First-principles data

1. Nb₈Ir (Fmmm), (010) surface plane, 9.7 Å film: PET-OMAD-S (machine-learned potential) E_surf 2.65 J/m²